DFT results

| Formula | Space group | Case | Theory | Remark | Result |
|---|---|---|---|---|---|
| BaLaMnO4 | I4mm | - | r2SCAN | - | crystallographic density D_x 6.538 g/cm3; avg. NN distance r_NN 2.173 angstrom; lattice parameter a 3.917 angstrom; c-axis lattice parameter 13.08 angstrom; average nearest-neighbor distance at the 5-coordinate Mn site 1.977 angstrom |
| SnHfSSe3 | Pm | - | r2SCAN+rVV10 | - | VRH shear modulus G 18.60 GPa; Young's modulus E in the Hill approximation 46.80 GPa; VRH Poisson's ratio 0.258 |
| Hg3Ga2O6 | R-3c | - | TASK | - | theoretical electronic band gap 2.97 eV |
| Ta3W2Mo4 intermetallic | P-3m1 | - | optPBE-vdW | doubtful: it includes the strain energy of another functional's geometry | ΔE_f -0.12 eV/atom |
| triclinic Mg2V2O7 | - | -0.5% uniaxial strain along [010] | HSE06 | - | longest center-to-vertex distance in the V coordination polyhedron 1.804 angstrom; average Poisson strain 0.071 % |
| ZnHg5S2Te4 | P3m1 | - | PET-OMat-S (machine-learned potential) | - | bulk elastic modulus 37 GPa |
| C6H2F4 | P2_1/c | at 4 GPa | r2SCAN+D3(BJ) | without LO-TO splitting | top zone-centre optical mode 3291 cm⁻¹ |
| Ag2HfTeO6 | Fm-3m | - | HSE06 | - | ΔE_f -1.53 eV/atom |
| Cs2LiRhF6 (cesium lithium rhodium fluoride) | P-3m1 | -2% uniaxial strain along [11-20] | PBEsol | - | lattice parameter a 6.180 angstrom; c-axis lattice parameter 5.151 angstrom; crystallographic density D_x 4.844 g/cm3; avg. NN distance r_NN 2.196 angstrom; minimum first-shell distance around Rh 1.980 angstrom; longest center-to-vertex distance in the Rh coordination polyhedron 1.981 angstrom |
| Mn3Fe7Co2Pd2 intermetallic | P4mm | - | PBEsol | doubtful: the cells may be in different spin or electronic states, so their differences needn't come from the stated change | crystallographic density D_x 9.373 g/cm3; avg. NN distance r_NN 2.459 angstrom; lattice parameter a 2.523 angstrom; c-axis lattice parameter 24.68 angstrom |
| Nb2Co2GaSb (niobium cobalt gallium antimonide) | I-42d | - | r2SCAN | doubtful | electron effective mass 0.29 mₑ |
| YRu2Cd3 intermetallic | P6/mmm | - | HSE06 | - | theoretical electronic band gap 0.00 eV |